Calculated properties

With harmonic transition-state theory on rev-vdW-DF2, we obtain for SiH3Cl* → SiH2Cl* + H* over Si-terminated CoSi2(111) in the presence of 3.4 acetylacetonate (acac) per nm² (1.49 nm² cell, acac: acetylacetonate) (remark: this method missed its lab check on clean surfaces' barriers; the layer has a lower arrangement that the search missed; a lower path, on which other bonds change too, may exist; a lower path may have been missed; DFT didn't follow the whole path) a log10 of the forward rate constant in s⁻¹ (200 °C) of -1.1, a log10 of the forward rate constant in s⁻¹ (300 °C) of 1.0, a log10 of the forward rate constant in s⁻¹ (400 °C) of 2.5 and a log10 of the reaction probability per collision from the gas (300 °C, if the layer doesn't block it) of -12.2.

With harmonic transition-state theory on RPBE//rev-vdW-DF2, we obtain for the reaction Si2Cl6* → 2 SiCl3* on Ni/Si-terminated NiSi(111) precovered with 6.9 CO per nm² (slab area 1.16 × 10⁻¹⁴ cm² per cell) (remark: the surface itself rearranges; only an estimate, as no saddle converged; may be too fast, as any rise to the separated fragments isn't counted; the reactant is unbound in this method, so this means little) a log10 of the forward rate constant in s⁻¹ (200 °C) of -31.4, a log10 of the forward rate constant in s⁻¹ (300 °C) of -23.8 and a log10 of the forward rate constant in s⁻¹ (400 °C) of -18.5.